Simulation summary

At the MACE-MPA-0 (machine-learned potential) level, Sr2In6Sn (P-3m1) (remark: without LO-TO splitting) shows a highest optical phonon frequency at Γ of 118 1/cm.
According to MACE-MPA-0 (machine-learned potential), Ni16RuCo (C2/m) (remark: without LO-TO splitting) has a highest optical phonon frequency at Γ of 270 1/cm.
According to PET-OMat-S (machine-learned potential), Ni3Pt2CoMn2 (Amm2) (remark: without LO-TO splitting) has a highest optical phonon frequency at Γ of 257 1/cm.
According to PET-OMat-S (machine-learned potential), ordered LiMg0.5Hg0.5N (R3m) (remark: without LO-TO splitting) has a highest optical phonon frequency at Γ of 518 1/cm.
According to SevenNet-l3i5 (machine-learned potential), La5P4Sb (R-3m) (remark: without LO-TO splitting) has a highest optical phonon frequency at Γ of 254 1/cm.
At the PET-OMAD-S (machine-learned potential) level, Mo2Ta2WC5 (R3m) (remark: without LO-TO splitting) shows a highest optical phonon frequency at Γ of 701 1/cm.
According to PET-OMat-S (machine-learned potential), Ga4Ir3Mn (Im-3m) (remark: not the ground state; without LO-TO splitting) has a highest optical phonon frequency at Γ of 238 1/cm.
At the MACE-MPA-0 (machine-learned potential) level, Zr2PdCu3Al2 (P3m1) (remark: without LO-TO splitting) shows a highest optical phonon frequency at Γ of 297 1/cm.